HSE06 gives the point defect Fe_{i} in gallium nitride (GaN) (lowest formation energy configuration for each q) (remark: not checked against measurements) a thermodynamic transition level ε(+2/+1) relative to the valence band maximum at a hydrostatic volumetric strain of -1.5% of 1.773 eV, a thermodynamic transition level ε(+2/+1) relative to the valence band maximum at a hydrostatic volumetric strain of +1.5% of 1.815 eV, a (+2/+1) charge transition level above the VBM at -2% biaxial strain in the (001) plane of 1.699 eV, a (+2/+1) charge transition level above the VBM at +2% biaxial strain in the (001) plane of 1.737 eV, a (+2/+1) charge transition level above the VBM at -1% strain under uniaxial stress along [100], most favorable defect orientation of 1.745 eV and a (+2/+1) charge transition level above the VBM at +1% strain under uniaxial stress along [100], most favorable defect orientation of 1.782 eV.

HSE06 gives the point defect H_{i} in theta-Al2O3 (lowest formation energy configuration for each q) (remark: not checked against measurements) a thermodynamic transition level ε(+1/-1) relative to the valence band maximum at a hydrostatic volumetric strain of -1.5% of 4.381 eV, a thermodynamic transition level ε(+1/-1) relative to the valence band maximum at a hydrostatic volumetric strain of +1.5% of 4.323 eV, a (+1/-1) charge transition level above the VBM at -2% biaxial strain in the (001) plane of 4.344 eV, a (+1/-1) charge transition level above the VBM at +2% biaxial strain in the (001) plane of 4.358 eV, an ε(+1/-1) − E_VBM under [100] uniaxial stress at -1% strain of 4.360 eV and an ε(+1/-1) − E_VBM under [100] uniaxial stress at +1% strain of 4.344 eV.

HSE06 gives the point defect Tc_{In} in bixbyite In2O3 in Ia-3, No. 206 (lowest formation energy configuration for each q) (remark: the supercell may bias an open shell's anisotropy; not checked against measurements) a thermodynamic transition level ε(+3/+2) relative to the valence band maximum at a hydrostatic volumetric strain of -1.5% of 0.692 eV, a thermodynamic transition level ε(+3/+2) relative to the valence band maximum at a hydrostatic volumetric strain of +1.5% of 0.856 eV, a thermodynamic transition level +3/+2 above the valence band edge for -2% biaxial strain on (001), in the most stable defect orientation of 0.653 eV, a thermodynamic transition level +3/+2 above the valence band edge for +2% biaxial strain on (001), in the most stable defect orientation of 0.901 eV, a (+3/+2) charge transition level above the VBM at -1% strain under uniaxial stress along [110], most favorable defect orientation of 0.752 eV and a (+3/+2) charge transition level above the VBM at +1% strain under uniaxial stress along [110], most favorable defect orientation of 0.803 eV.

HSE06 predicts that a nearest-neighbor H_{i}–O_{C} pair in 4H-SiC in P6_3mc, No. 186 (lowest formation energy configuration for each q) (remark: its two charges lie on unlike sites or axes; not checked against measurements) has a thermodynamic transition level ε(+1/-1) relative to the valence band maximum at a hydrostatic volumetric strain of -1.5% of 2.941 eV, a thermodynamic transition level ε(+1/-1) relative to the valence band maximum at a hydrostatic volumetric strain of +1.5% of 2.911 eV, a (+1/-1) charge transition level above the VBM at -2% biaxial strain in the (001) plane of 2.710 eV, a (+1/-1) charge transition level above the VBM at -1% strain under uniaxial stress along [100], most favorable defect orientation of 2.824 eV and a (+1/-1) charge transition level above the VBM at +1% strain under uniaxial stress along [100], most favorable defect orientation of 2.942 eV.